## Fe2Ni3Ag (P4/mmm)
r2SCAN meta-GGA results
remark: doubtful: it relaxed to a cell whose proportions differ from the given one's by over 8%
lowest ω_opt(Γ) (< 0 if imaginary): 88.41 cm-1